According to r2SCAN+rVV10, HfRh3B in Pm-3m has a calculated band gap E_g of 0.00 eV.
According to HSE, Lu2NO in R-3m has an electronic DOS in a window of about ±0.2 eV centered on the Fermi energy of 0.189 states/eV per atom and an average band velocity magnitude at E_F of 9.796 10⁵ m/s.
At the GGA-PBEsol level, CsCrTe2 in R3m (-1% biaxial strain in the (0001) plane) shows a strain along the (0001) plane normal of 0.637 %.
At the GGA-PBEsol level, Zr2Ta2C3 in C2/m (at 4.5 GPa) shows an average volume per atom of 13.1 Å³/atom.
At the rev-vdW-DF2 level, Lu3ScGe4 in Cm (+2% biaxial strain in the (010) plane, other dimensions held) shows an electronic DOS in a window of about ±0.2 eV centered on the Fermi energy of 0.466 states/eV per atom.
At the HSE level, KVSe2O8 in C2/m (on the lattice of KVS2O8) shows a magnetic moment per atom of 0.17 μB per atom.
At the HSE level, HgAl4P4Te in R3m shows a formation energy of -0.55 eV atom⁻¹.
At the PET-OMat-S (machine-learned potential) level, Fe2Pt3Ni2 in Cm (-1% biaxial strain in the (010) plane) shows an average volume per atom of 13.0 Å³/atom.